Computed values

## As3Rb2 (space group Fmmm), negative charge carriers (e⁻)
r²SCAN with spin–orbit coupling results
remark: The undoped crystal's own electrons and holes change the coefficient by 10 μV/K or more up to 10¹⁸ per cm³ at 600 K and up to 10¹⁹ at 900 K, and the second set's often at heavier doping and lower temperature too. Those values, of which some even have their sign reversed, hang on the gap, and on giving electrons and holes the same relaxation time. r2SCAN usually makes a gap too narrow. HSE06 gives these bands a gap of 0.93 eV
(PF/τ)_max (300 K, abs(S) ≥ 100 μV/K): 8.9 ×10¹⁰ W/(m K² s)

## As2BaIn2 (space group P2/m), holes
r²SCAN with spin–orbit coupling results
remark: The undoped crystal's own electrons and holes change the coefficient by 10 μV/K or more up to 10¹⁸ per cm³ at 600 K and up to 10¹⁹ at 900 K, and the second set's often at heavier doping and lower temperature too. Those values hang on the gap, and on giving electrons and holes the same relaxation time. r2SCAN usually makes a gap too narrow. HSE06 gives these bands a gap of 0.67 eV
Seebeck coefficient (1e+18 cm⁻³ doping, 600 K): 467 μV K⁻¹
Seebeck coefficient (1e+19 cm⁻³ doping, 600 K): 303 μV K⁻¹
Seebeck coefficient (1e+20 cm⁻³ doping, 600 K): 130 μV K⁻¹
Seebeck coefficient (1e+21 cm⁻³ doping, 600 K): 46 μV K⁻¹

## I6K2O18Zr (space group R-3), negative charge carriers (e⁻)
HSE06 with spin–orbit coupling results
maximum power factor per unit relaxation time (PF/τ) at 300 K: 9.4 ×10¹⁰ W/(m K² s)
maximum power factor per unit relaxation time (PF/τ) at 600 K: 12 ×10¹⁰ W/(m K² s)
maximum power factor per unit relaxation time (PF/τ) at 900 K: 13 ×10¹⁰ W/(m K² s)

## MgO6PdY2 (space group P2_1/c), negative charge carriers (e⁻)
HSE06 with spin–orbit coupling results
Seebeck coefficient (1e+18 cm⁻³ doping, 600 K): -763 μV K⁻¹
Seebeck coefficient (1e+19 cm⁻³ doping, 600 K): -564 μV K⁻¹
Seebeck coefficient (1e+20 cm⁻³ doping, 600 K): -367 μV K⁻¹
Seebeck coefficient (1e+21 cm⁻³ doping, 600 K): -176 μV K⁻¹